[LAK on r²SCAN geometries] a-InGaZnO4 cooled at a rate of 270 × 10¹² K/s, H atom (neighbours Zn at 1.78 Å (which has 3 O), Zn at 1.85 Å (5 O), In at 2.28 Å (5 O); nearest O at 2.83 and 2.92 Å) at an O vacancy holding one H (charge +1; as H on metal; the missing O was bonded to 2 In and 2 Zn; nearest metals Zn at 2.0 Å, Zn at 2.0 Å, In at 2.1 Å, Zn at 3.2 Å and Ga at 3.3 Å) (remark: such values missed their lab check, which had only other elements; a learned potential made the glass; includes a lasting rearrangement of the glass): ²H quadrupole coupling constant C_Q = 0.038 MHz, EFG asymmetry parameter η = 0.66
[LAK on r²SCAN geometries] amorphous In-Ga-Zn oxide (In:Ga:Zn = 2:1:1), H atom (of a hydroxyl; nearest O at 0.969 and 2.43 Å; its O has In at 2.13 Å (which has 5 O), In at 2.27 Å (6 O)) at interstitial H (charge -1; as a hydroxyl; nearest metals In at 2.6 Å, In at 2.7 Å, Zn at 2.8 Å, Ga at 2.8 Å and Zn at 3.2 Å) (remark: such values missed their lab check, which had only other elements; a learned potential made the glass; it may ionize in a larger cell; metals trap two of the electrons, and in HSE06 such forms are almost never as stable as charge +1): ²H quadrupole coupling constant C_Q = 0.296 MHz, EFG asymmetry parameter η = 0.06
[DFT-r2SCAN] amorphous In-Ga-Zn oxide (In:Ga:Zn = 2:1:3), H atom (neighbours In at 1.88 Å (which has 5 O), In at 2.07 Å (5 O); nearest O at 2.62 and 2.75 Å) at an O vacancy holding two H (charge 0; as two H on metals; the missing O was bonded to 1 In and 2 Zn; nearest metals Zn at 2.2 Å, In at 2.2 Å, Zn at 2.4 Å, In at 2.9 Å and Zn at 3.2 Å) (remark: such values missed their lab check, which had only other elements; a learned potential made the glass): ²H quadrupole coupling constant C_Q = 0.033 MHz, EFG asymmetry parameter η = 0.83
[HSE06 on r²SCAN geometries] amorphous In-Ga-Zn oxide (In:Ga:Zn = 3:1:2), H atom (of a hydroxyl; nearest O at 0.977 and 1.90 Å; its O has Zn at 2.05 Å (which has 4 O), In at 2.39 Å (4 O), In at 2.64 Å (6 O)) at interstitial H (charge -1; as a hydroxyl; nearest metals Zn at 2.3 Å, Zn at 2.5 Å, In at 2.6 Å, In at 2.6 Å and In at 2.9 Å) (remark: such values missed their lab check, which had only other elements; a learned potential made the glass; it may ionize in a larger cell; metals trap two of the electrons, and in HSE06 such forms are almost never as stable as charge +1): ²H quadrupole coupling constant C_Q = 0.260 MHz, EFG asymmetry parameter η = 0.06
[HSE06 on r²SCAN geometries] amorphous InZnO_x (In/Zn = 2/1), H atom (neighbours Zn at 1.72 Å (which has 4 O), In at 1.86 Å (4 O); nearest O at 2.73 and 2.84 Å) at an O vacancy holding two H (charge +2; as one H on metal and a hydroxyl; the missing O was bonded to 2 In and 2 Zn; nearest metals In at 2.0 Å, Zn at 2.1 Å, In at 2.7 Å, Zn at 3.3 Å and Zn at 3.4 Å) (remark: such values missed their lab check, which had only other elements; a learned potential made the glass): ²H quadrupole coupling constant C_Q = 0.069 MHz, EFG asymmetry parameter η = 0.14
[HSE06 on r²SCAN geometries] amorphous In-Ga-Zn oxide (In:Ga:Zn = 1:2:1), H atom (neighbours Ga at 1.65 Å (which has 3 O), In at 1.84 Å (5 O); nearest O at 2.53 and 2.54 Å) at an O vacancy holding one H (charge +1; as H on metal; the missing O was bonded to 1 In and 2 Ga; nearest metals Ga at 1.8 Å, In at 1.9 Å, Ga at 2.2 Å, Ga at 3.6 Å and Ga at 3.7 Å) (remark: such values missed their lab check, which had only other elements; a learned potential made the glass; includes a lasting rearrangement of the glass): ²H quadrupole coupling constant C_Q = 0.092 MHz, EFG asymmetry parameter η = 0.27
[DFT-r2SCAN] amorphous In-Ga-Zn-O (In:Ga:Zn = 1:3:2), H atom (neighbours Zn at 1.66 Å (which has 3 O), In at 2.07 Å (4 O); nearest O at 2.76 and 2.86 Å) at an O vacancy holding one H (charge +1; as H on metal; the missing O was bonded to 1 In, 1 Ga and 1 Zn; nearest metals Zn at 1.8 Å, In at 2.2 Å, Ga at 2.7 Å, Zn at 3.3 Å and Zn at 3.7 Å) (remark: such values missed their lab check, which had only other elements; a learned potential made the glass): ²H quadrupole coupling constant C_Q = 0.055 MHz, EFG asymmetry parameter η = 0.27
[LAK on r²SCAN geometries] amorphous In-Ga-Zn-O (In:Ga:Zn = 4:1:1), H atom (of a hydroxyl; nearest O at 0.990 and 1.75 Å; its O has In at 2.11 Å (which has 5 O), In at 2.15 Å (5 O)) at interstitial H (charge +1; as a hydroxyl; nearest metals In at 2.6 Å, In at 2.6 Å, In at 2.7 Å, In at 3.2 Å and In at 3.5 Å) (remark: such values missed their lab check, which had only other elements; a learned potential made the glass; the structure isn't a minimum in HSE06): ²H quadrupole coupling constant C_Q = 0.215 MHz, EFG asymmetry parameter η = 0.04
[DFT-r2SCAN] amorphous In-Ga-Zn-O (In:Ga:Zn = 10:1:1), H atom (of a hydroxyl; nearest O at 1.003 and 1.62 Å; its O has Zn at 2.13 Å (which has 5 O), In at 2.20 Å (6 O), In at 2.28 Å (5 O)) at interstitial H (charge +1; as a hydroxyl; nearest metals Zn at 2.4 Å, In at 2.6 Å, Ga at 2.6 Å, In at 2.7 Å and In at 2.8 Å) (remark: such values missed their lab check, which had only other elements; a learned potential made the glass): ²H quadrupole coupling constant C_Q = 0.184 MHz, EFG asymmetry parameter η = 0.04
[HSE06 on r²SCAN geometries] amorphous In-Ga-Zn-O (In:Ga:Zn = 1:1:2), H atom (neighbours Zn at 1.68 Å (which has 4 O), Ga at 1.70 Å (4 O); nearest O at 2.47 and 2.51 Å) at interstitial H (charge -1; as H on metal; nearest metals Zn at 1.7 Å, Ga at 1.7 Å, Zn at 2.9 Å, Zn at 3.0 Å and In at 3.3 Å) (remark: such values missed their lab check, which had only other elements; a learned potential made the glass; usually not the lowest form at this charge; includes a lasting rearrangement of the glass): ²H quadrupole coupling constant C_Q = 0.049 MHz, EFG asymmetry parameter η = 0.87